First-principles data

With DFT-PBE, we obtain for TiPt3 (Pm-3m) (on the lattice of TiCo3) (remark: doubtful) a density of states within about 0.2 eV of the Fermi level of 0.383 states/eV per atom.